| compound | symmetry | case | functional | result |
|---|---|---|---|---|
| cubic Hf2MoPt | Fm-3m, #225 | - | r²SCAN | lowest ω_opt(Γ) (< 0 if imaginary) 132.9 cm-1 |
| hexagonal Ag5Sn | P-62m, #189 | +2% equibiaxial strain in (0001), other strain components zero | HSE | lowest ω_opt(Γ) (< 0 if imaginary) 61.56 cm-1 |
| tetragonal NaLi2BrI2 | I4/mmm, #139 | 4 GPa | GGA-PBEsol | lowest ω_opt(Γ) (< 0 if imaginary) 45.23 cm-1; ⟨ε_∞⟩ 4.146; zero-frequency electronic refractive index (directional average) 2.036; Δn (n_e − n_o) -0.029 |
| Ta2VMoGa2 | P-4m2 | on the lattice of Hf2VMoGa2 | GGA-PBEsol | lowest ω_opt(Γ) (< 0 if imaginary) 50.79 cm-1 |
| AgHgPO4 | Pc | - | r²SCAN | lowest ω_opt(Γ) (< 0 if imaginary) 27.64 cm-1; ⟨ε_∞⟩ 3.567; zero-frequency electronic refractive index (directional average) 1.889 |
| orthorhombic LaYGa2 | Amm2, #38 | - | GGA-PBEsol | lowest ω_opt(Γ) (< 0 if imaginary) 85.90 cm-1; e-ph coupling constant 0.407; conduction-electron mean free path at room temperature 3.397 nm |
| monoclinic YScAg4 | C2/m, #12 | - | r²SCAN | lowest ω_opt(Γ) (< 0 if imaginary) 76.40 cm-1 |
| tetragonal ScSi2NbO8 | I-4, #82 | - | PET-OMat-S+D3(BJ) (machine-learned potential) | lowest ω_opt(Γ) (< 0 if imaginary) 213.2 cm-1; Tr(κ_L)/3 at room temperature 11.37 W m⁻¹ K⁻¹; κ_L perpendicular to c at room temperature 13.45 W m⁻¹ K⁻¹; lattice thermal conductivity in the c direction at room temperature 7.199 W m⁻¹ K⁻¹; orientation-averaged phonon thermal conductivity at room temperature for isotopically pure material 11.39 W m⁻¹ K⁻¹ |
| trigonal Ba3HfZrTiO9 | P3m1, #156 | - | PET-OMat-S+D3(BJ) (machine-learned potential) | lowest ω_opt(Γ) (< 0 if imaginary) 90.57 cm-1 |
| In3Al2P3As2 | Imm2 | - | PET-MAD-S 1.6 (machine-learned potential) | lowest ω_opt(Γ) (< 0 if imaginary) 48.88 cm-1 |
| Mn2AlGe | I4mm | -1% uniaxial strain along [110] | GGA-PBEsol | lowest ω_opt(Γ) (< 0 if imaginary) 110.9 cm-1 |
| tetragonal ordered Mg0.25Zn0.75O | P-4m2, #115 | with the lattice vectors of CdZn3O4 | r²SCAN | lowest ω_opt(Γ) (< 0 if imaginary) 105.0 cm-1 |